DFT results

hybrid DFT (HSE06) gives CsGaTe2 (space group C2/c) (remark: doubtful: it includes the strain energy of another functional's geometry) a formation energy of -0.86 eV/atom.